{"formula": "Na4Fe2O5", "sg": "P21/c", "xc": "r2SCAN+U", "pressure coefficient of the band gap dE_g/dP [meV/GPa]": 20.4, "theoretical bandgap volume deformation potential αV [eV]": -1.31, "theoretical volume deformation potential of the minimum direct band gap [eV]": -0.83, "logarithmic volume derivative of the magnetic moment": 0.04, "bulk modulus under hydrostatic loading [GPa]": 64.4}